Calculated properties

We ran vdW-DF3-opt1 on BiSbOS2 (Cm) (remark: doubtful: it includes the strain energy of another functional's geometry) and found that its energy of mixing from Bi2OS2 and Sb2OS2 in the C2/m structure is -3.978 meV/atom.

When Bi$_3$SbO$_2$S$_4$ (Cm) is calculated with r2SCAN meta-GGA, the energy of mixing from Bi2OS2 and Sb2OS2 in the C2/m structure is 24.22 meV/atom.

When BiSb3O2S4 (Cm) is calculated with r2SCAN meta-GGA, the energy of mixing from Bi2OS2 and Sb2OS2 in the C2/m structure is 23.05 meV/atom.